Calculations on an added P atom (bonded to 1 O at 1.66 Å, 1 Si at 2.29 Å and 1 Ge at 2.33 Å; 0.5 Å into the Si0.75Ge0.25 from the Si0.75Ge0.25/SiO2 interface at the channel's upper face) at a Si dangling bond (backed by one Ge, one O and one Si) with P in place of the Si (charge 0; 0.5 Å into the Si0.75Ge0.25 from the Si0.75Ge0.25/SiO2 interface at the channel's upper face) in a stack of HfO₂/SiO₂ on Si₀.₇₅Ge₀.₂₅(001) pseudomorphically strained to Si with hybrid DFT (HSE06) (remark: one small model of the interface; the alloy is an ordered stand-in) yield a ground-state IAO charge of P of 0.37 e. With hybrid DFT (HSE06), we obtain for a P atom (bonded to 4 Ga at 2.36 to 2.37 Å; 6.8 Å into the GaP from the interface) in a stack of pseudomorphic GaP on Si(001) (remark: one small model of the interface) a ground-state IAO charge of P of -0.14 e.